- C6 Sn2 Ta9 (No. 162): r²SCAN calculated density 13.01 g/cm3, decomposition energy ΔEd (compound minus competing phases) 200 meV per atom, energy of cohesion 7.71 eV atom⁻¹, DOS at the Fermi level 0.48 per eV per atom
- Cs2 Sr7 (No. 164): r2SCAN+rVV10 maximum local magnetic moment 0.16 Bohr magnetons, magnetisation μ0M 0.02 T, magnitude of the spin polarisation of the Fermi-level density of states 6 %